[r2SCAN+rVV10//rev-vdW-DF2] the reaction H2* + F* → HF* + H* on Mo(110) precovered with 10.7 F per nm², 1.12 nm² cell (remark: the same calculation in rev-vdW-DF2 missed its lab check on clean surfaces' barriers; an adsorbed state may be short-lived; the layer has a lower arrangement that the search missed): reverse reaction barrier with respect to separately adsorbed products = 0.69 eV
[rev-vdW-DF2] BCl2* → BCl* + Cl* on Ru(0001) precovered with 23.6 B/nm², surface cell area 1.02 nm² (remark: this method missed its lab check on clean surfaces' barriers; the surface itself rearranges; the layer has a lower arrangement that the search missed; the barrier may be too high, as the path starts above the reactants' lowest state; the layer rearranges into a lower form than its reference; the search may have missed a lower arrangement of the layer): reverse reaction barrier with respect to separately adsorbed products = 1.29 eV
[RPBE//rev-vdW-DF2] fragmentation of adsorbed SiH4 into adsorbed SiH3 and one hydrogen adatom on the Si-terminated (111) face of C54 TiSi2 precovered with chlorine at an areal density of 7.3 atoms/nm², surface cell area 1.36 nm² (remark: the surface itself rearranges; the layer rearranges into a lower form than its reference; an adsorbed state may be short-lived; the layer has a lower arrangement that the search missed; counts from the reactant's rearranged layer; the top may be too high, as its layer is in a higher form than the reactant's; may include a further rebuilding of the surface): reverse reaction barrier with respect to separately adsorbed products = 1.49 eV
[rev-vdW-DF2] Si2H6(ads) → SiH3SiH2(ads) + H(ads) on MoSi2(112) (tetragonal, Si termination, Mo precoverage 19.4 nm⁻²), surface cell area 1.24 nm² (remark: this method missed its lab check on clean surfaces' barriers; an adsorbed state may be short-lived; a pose with a barely broken bond is lower; the surface itself rearranges; the layer rearranges into a lower form than its reference; only an estimate, as no saddle converged): reverse reaction barrier with respect to separately adsorbed products = 1.00 eV
[r2SCAN+rVV10//rev-vdW-DF2] scission of surface-bound RhCl(PF3) into surface-bound RhCl and PF3 on Rh(111) predosed with N to 6.0 atoms/nm², surface cell area 1.01 nm² (remark: the same calculation in rev-vdW-DF2 missed its lab check on clean surfaces' barriers; the layer rearranges into a lower form than its reference; the layer has a lower arrangement that the search missed; the slab's lower magnetic state isn't used): reverse reaction barrier with respect to separately adsorbed products = 1.26 eV